Simulation summary

Formula, Symmetry, Method, Remark, Energy relative to the Imma order [meV/atom]
TiMoN, P21/c, DFT-PBE, doubtful: it includes the strain energy of another functional's geometry, -4.418